Calculated properties

| Crystal | System | Functional | Result |
|---|---|---|---|
| reactant adduct in the vapor-phase ligand-exchange step InHCl2 + BH3 → InH2Cl + BH2Cl | singlet spin state | ωB97X-D3(BJ) | In-Cl distance (bond that the reaction breaks) 2.29 Å; In-Cl Mayer bond order (bond that the reaction breaks) 1.05; B-H distance (bond that the reaction breaks) 1.29 Å; B-H Mayer bond order (bond that the reaction breaks) 0.59; In-H distance (bond that the reaction forms) 1.94 Å; In-H Mayer bond order (bond that the reaction forms) 0.35 |
| gas-phase reaction InCl3 + HBr → InBrCl2 + HCl | - | ωB97X-D3(BJ) | In-Cl distance (reacting bond in the first reactant) 2.28 Å; In-Cl Mayer bond order (reacting bond in the first reactant) 1.06; Hirshfeld charge on the In in the first reactant 0.67 e; H-Br distance (reacting bond in the second reactant) 1.42 Å; H-Br Mayer bond order (reacting bond in the second reactant) 0.99 |